Simulation summary

RhSbTe (P21/c)
functional: DFT (r2SCAN)
permittivity at 633 nm (ε1): 22
permittivity at 633 nm (ε2): 24

BaGa3Sn (I4mm)
functional: DFT (r2SCAN)
permittivity at 633 nm (ε1): 2.5
permittivity at 633 nm (ε2): 28

YVSn (P4/nmm)
functional: DFT (r2SCAN)
permittivity at 633 nm (ε1): 2.9
permittivity at 633 nm (ε2): 13

orthorhombic YMnC2 (Amm2, #38)
functional: DFT (r2SCAN)
permittivity at 633 nm (ε1): 10
permittivity at 633 nm (ε2): 14

tetragonal Ni2FeGa (P4/mmm, #123)
functional: DFT (r2SCAN)
permittivity at 633 nm (ε1): -2.2
permittivity at 633 nm (ε2): 24

triclinic RhInGa3 (P1, #1)
functional: DFT (r2SCAN)
permittivity at 633 nm (ε1): -5.4
permittivity at 633 nm (ε2): 24

inverse Heusler Fe2RhGe
functional: DFT (r2SCAN)
permittivity at 633 nm (ε1): -8.6
permittivity at 633 nm (ε2): 25

tetragonal Ba2Pd3AuGe4 (P-4m2, #115)
functional: DFT (r2SCAN)
permittivity at 633 nm (ε1): -8.8
permittivity at 633 nm (ε2): 11

ZrIr2Si2 (I4/mmm)
functional: DFT (r2SCAN)
permittivity at 633 nm (ε1): 1.2
permittivity at 633 nm (ε2): 16

tetragonal Sr2Ag2Au4Al (I4/mmm, #139)
functional: DFT (r2SCAN)
permittivity at 633 nm (ε1): -8.8
permittivity at 633 nm (ε2): 14

hexagonal NbIrIn (P-62m, #189)
functional: DFT (r2SCAN)
permittivity at 633 nm (ε1): 14
permittivity at 633 nm (ε2): 33

hexagonal MgHf4InN2 (P-6m2, #187)
functional: DFT (r2SCAN)
permittivity at 633 nm (ε1): 1.8
permittivity at 633 nm (ε2): 17

Ca5Pt2Sn (I4/mcm)
functional: DFT (r2SCAN)
permittivity at 633 nm (ε1): -1.5
permittivity at 633 nm (ε2): 17

NaCl-type gallium monotelluride
functional: DFT (r2SCAN)
permittivity at 633 nm (ε1): 17
permittivity at 633 nm (ε2): 23

hexagonal Y3PtGa5 (P-62m, #189)
functional: DFT (r2SCAN)
permittivity at 633 nm (ε1): 15
permittivity at 633 nm (ε2): 31

monoclinic PdInTiTe3 (P2_1/m, #11)
functional: r²SCAN+rVV10
permittivity at 633 nm (ε1): 8.0
permittivity at 633 nm (ε2): 19